Calculated properties

## Cs2KI3, (11-20)-oriented film, about 10 Å thick ({110} on the underlying cubic axes)
GGA-PBEsol results
ionization potential: 5.3 eV

## monoclinic BaScAuS3 [P21/m], (010) slab, 7.8 Å film
r²SCAN results
ionization potential: 5.5 eV